First-principles data

| Compound | Case | Method | Remark | Result |
|---|---|---|---|---|
| InGaZnO₄ in a low-density amorphous state at 4.75 g/cm³ | O atom (neighbours Zn at 1.87 Å (which has 3 O), Zn at 1.95 Å (4 O), Ga at 2.04 Å (3 O); 2.96 Å from the defect) at an O vacancy (charge 0; the missing O was bonded to 1 In and 2 Ga; nearest metals Ga at 1.5 Å, In at 1.9 Å, Ga at 2.7 Å, Zn at 3.2 Å and Zn at 3.3 Å) | HSE06 ΔSCF on r2SCAN geometries | not checked against measurements; a learned potential made the glass | O 1s core-level binding energy shift relative to the O average in the defect-free film -0.09 eV |
| (101) face of alpha-cristobalite SiO₂ carrying 4.9 hydroxyls per square nanometre as single silanols | O atom (in C4H12NO3Si; bonded to H and O; donating an H bond to O) of the adsorbed product of the step O-SiMe2(NMe2)* + O3 → O-SiMe(NMe2)(CH2-OOOH)* (earlier: SiMe2(NMe2)2 binds at O-H and loses NMe2 as HNMe2), adsorbed at a surface density of 0.61 × 10¹⁴ per cm² | PBEsol ΔSCF on r2SCAN+rVV10 geometries | not checked against measurements; the product may have lower forms; less sure, as electrons probably drifted into a level that the hole pulls down | O 1s binding energy shift relative to O bonded to O in gas-phase O₃ -2.31 eV |
| hydroxylated monoclinic HfO₂(1̄11) surface (2.3 terminal OH/nm², 2.3 bridging OH/nm²) | O atom (bonded to C, and to Hf of the surface) of intact adsorbed HCOOH, adsorbed at a surface density of 0.76 × 10¹⁴ per cm² | r2SCAN ΔSCF on r2SCAN+rVV10 geometries | not checked against measurements; at best metastable, as a reacted form is lower | O 1s CLS vs. C-bonded O in gas-phase HCOOH -1.04 eV; O 1s binding-energy shift excluding final-state relaxation, relative to O bound to C in gaseous HCOOH 0.76 eV; final-state relaxation contribution to the O 1s chemical shift from oxygen bonded to carbon in the free HCOOH molecule -1.80 eV |